Task: estimate the HISS result for gold substituting for indium (Au_In) in bixbyite In2O3 (In site with O coordination number 6 and average bond distance 2.19 Å, supercell moment 1 μB for charge +1, 0 μB for charge 0, metastable atomic arrangement for charge +1) (remark: one charge is never the lowest (negative U); such values missed their lab check).
Answer: spectral width of the emission at T = 0 K (e⁻ capture, initial q = +1) 0.54 eV

Task: estimate the DD-r2SCAN result for Cu on Hf's site in HfSiO4 [I41/amd] (net spin 4 μB at charge +1 and 3 μB at charge 0) (remark: the same atoms are lower as another defect; the spin is unsure; such values missed their lab check).
Answer: spectral width of the emission at T = 0 K (e⁻ capture, initial q = +1) 0.54 eV